When the formation of [RhH(acac)I] from [Rh(acac)] and HI by gas-phase oxidative addition (acac: acetylacetonate) is calculated with ωB97X-D3(BJ), the Hirshfeld charge of the rhodium atom in the product is 0.41 e.
When the gas-phase oxidative addition Rh(C2H4)(acac) + SiH2Cl2 → Rh(SiH2Cl)(C2H4)(acac)Cl (acac: acetylacetonate) is calculated with ωB97X-D3(BJ) (remark: the bond is only partly broken in the product), the Hirshfeld charge of the rhodium atom in the product is 0.35 e.
When the gas-phase oxidative addition Rh(C2H4)(acac) + Si2H6 → Rh(C2H4)(SiH3)2(acac) (acac: acetylacetonate) is calculated with ωB97X-D3(BJ) (remark: the bond is only partly broken in the product), the Hirshfeld charge of the rhodium atom in the product is 0.29 e.
We ran ωB97X-D3(BJ) on the oxidative addition reaction RhCl(PF₃)₂ + SiH₂Cl₂ → Rh(SiH₂Cl)Cl₂(PF₃)₂ in the gas phase (remark: a species has a lower, rearranged form) and found that its Hirshfeld charge of the rhodium atom in the product is 0.15 e.
We ran ωB97X-D3(BJ) on the gas-phase oxidative addition Rh(hfac)(CO) + NH3 → RhH(hfac)(NH2)(CO) (hfac: hexafluoroacetylacetonate) and found that its Hirshfeld charge of the rhodium atom in the product is 0.44 e.
When the gas-phase oxidative addition RhCp + CH4 → RhH(CH3)Cp is calculated with ωB97X-D3(BJ), the Hirshfeld charge of the rhodium atom in the product is 0.32 e.
We ran ωB97X-D3(BJ) on the gas-phase oxidative addition RhCp + H2O → RhHCp(OH) and found that its Hirshfeld charge of the rhodium atom in the product is 0.34 e.
When the gas-phase oxidative addition Rh(C2H4)(acac) + SiH2Cl2 → RhH(SiHCl2)(C2H4)(acac) (acac: acetylacetonate) is calculated with ωB97X-D3(BJ) (remark: the bond is only partly broken in the product), the Hirshfeld charge of the rhodium atom in the product is 0.30 e.
When the gas-phase oxidative addition RhCl3 + HCl → RhHCl4 is calculated with ωB97X-D3(BJ) (remark: a species has a lower, rearranged form), the Hirshfeld charge of the rhodium atom in the product is 0.41 e.
When the gas-phase oxidative addition Rh(hfac)(CO)2 + SiH4 → RhH(SiH3)(hfac)(CO)2 (hfac: hexafluoroacetylacetonate) is calculated with ωB97X-D3(BJ), the Hirshfeld charge of the rhodium atom in the product is 0.29 e.
When the gas-phase oxidative addition Rh(EtCp)(CO) + Si2H6 → Rh(EtCp)(SiH3)2(CO) is calculated with ωB97X-D3(BJ), the Hirshfeld charge of the rhodium atom in the product is 0.22 e.
When the oxidative addition reaction RhCl(CO)₂ + SiH₂Cl₂ → Rh(SiH₂Cl)Cl₂(CO)₂ in the gas phase is calculated with ωB97X-D3(BJ), the Hirshfeld charge of the rhodium atom in the product is 0.27 e.